| compound | case | theory | remark | reaction energy of the conversion [eV] |
|---|---|---|---|---|
| clean In2O3(111), bixbyite (D5_3) structure | reaction In* + Ga(CH3)3(g) → [1 Ga in In's place]* + In(CH3)3(g) at a top In atom (originally bonded to 5 O), 1.78 nm² surface cell | HSE06-D3(BJ)//r2SCAN+rVV10 | not checked against measurements | 0.63 |
| adsorbate-free MgO(100) | reaction Mg* + HfCl4(g) → [1 Hf in Mg's place, with 2 Cl adsorbed]* + MgCl2(g) at a top Mg atom (originally bonded to 5 O), 1.41 nm² surface cell | HSE06-D3(BJ)//r2SCAN+rVV10 | not checked against measurements | -1.35 |
| bare monoclinic HfO2(-111) | reaction Hf* + SiF4(g) → [1 Si in Hf's place]* + HfF4(g) at a top Hf atom (originally bonded to 6 O), 1.31 nm² cell | HSE06-D3(BJ)//r2SCAN+rVV10 | not checked against measurements | 2.58 |
| clean β-Ga2O3(010) | reaction Ga* + WF6(g) → [1 W in Ga's place, with 3 F adsorbed]* + GaF3(g) at a top Ga atom (originally bonded to 3 O), 1.37 nm² surface cell | HSE06-D3(BJ)//r2SCAN+rVV10 | not checked against measurements; the surface is metastable, as it has a lower form | -3.54 |
| bare anatase TiO2(101) | reaction Ti* + NbF5(g) → [1 Nb in Ti's place, with 1 F adsorbed]* + TiF4(g) at a top Ti atom (originally bonded to 5 O), 1.55 nm² surface cell | r2SCAN+rVV10 | not checked against measurements | -0.77 |
| bare monoclinic ZrO2(-111) | reaction Zr* + SnCl4(g) → [1 Sn in Zr's place]* + ZrCl4(g) at a top Zr atom (originally bonded to 6 O), 1.33 nm² cell | rev-vdW-DF2//r2SCAN+rVV10 | not checked against measurements | 1.77 |
| clean Y2O3(111), bixbyite (D5_3) structure | reaction Y* + AlCl3(g) → [1 Al in Y's place]* + YCl3(g) at a top Y atom (originally bonded to 5 O), 1.94 nm² surface cell | ωB97M-V//r2SCAN+rVV10 | not checked against measurements | 0.61 |
| adsorbate-free CuO(111) | reaction Cu* + BCl3(g) → [1 B in Cu's place, with 1 Cl adsorbed]* + CuCl2(g) at a top Cu atom (originally bonded to 3 O), 1.39 nm² surface cell | r2SCAN+rVV10 | not checked against measurements; r2SCAN+rVV10 distorts this crystal's cell | -1.41 |
| bare wurtzite ZnO(10-10) | reaction Zn* + TaCl5(g) → [1 Ta in Zn's place, with 3 Cl adsorbed]* + ZnCl2(g) at a top Zn atom (originally bonded to 3 O), 1.34 nm² cell | RPBE//r2SCAN+rVV10 | not checked against measurements | -3.32 |
| bare α-Al2O3(0001) | reaction Al* + WCl6(g) → [1 W in Al's place, with 3 Cl adsorbed]* + AlCl3(g) at a top Al atom (originally bonded to 3 O), 1.37 nm² cell | HSE06-D3(BJ)//r2SCAN+rVV10 | not checked against measurements; the new atom lies far from the old one's site | -3.50 |
| adsorbate-free NiO(100) | reaction Ni* + WCl6(g) → [1 W in Ni's place, with 4 Cl adsorbed]* + NiCl2(g) at a top Ni atom (originally bonded to 5 O), 1.38 nm² surface cell | RPBE//r2SCAN+rVV10 | not checked against measurements; another spin state is close in energy | -1.98 |
| bare hexagonal La2O3(0001) | reaction La* + NbF5(g) → [1 Nb in La's place, with 2 F adsorbed]* + LaF3(g) at a top La atom (originally bonded to 6 O), 1.20 nm² cell | ωB97M-V//r2SCAN+rVV10 | not checked against measurements | -1.93 |
| adsorbate-free Cu2O(111) | reaction Cu* + Al(CH3)3(g) → [1 Al in Cu's place, with 2 CH3 adsorbed]* + Cu(CH3)(g) at a top Cu atom (originally bonded to 1 O), 1.24 nm² surface cell | RPBE//r2SCAN+rVV10 | not checked against measurements | -0.92 |
| amorphous SiO2 (1.4 free OH per nm²) | reaction Si* + HfCl4(g) → [1 Hf in Si's place]* + SiCl4(g) at a top Si atom (originally bonded to 4 O), 1.45 nm² surface cell | rev-vdW-DF2//r2SCAN+rVV10 | not checked against measurements; one patch of a glass that a learned potential made; the site is in a strained three-membered ring; the surface is metastable, as it has a lower form | 0.75 |
| bare Cr2O3(01-12) | reaction Cr* + BCl3(g) → [1 B in Cr's place]* + CrCl3(g) at a top Cr atom (originally bonded to 5 O), 1.32 nm² cell | HSE06-D3(BJ)//r2SCAN+rVV10 | not checked against measurements | 1.24 |
| SnO2 (rutile, P4₂/mnm, clean (110) surface) | reaction Sn* + 2 BCl3(g) → [2 B in Sn's place, with 2 Cl adsorbed]* + SnCl4(g) at a top Sn atom (originally bonded to 5 O), 1.29 nm² surface cell | RPBE//r2SCAN+rVV10 | not checked against measurements; sensitive to the slab's thickness | -2.99 |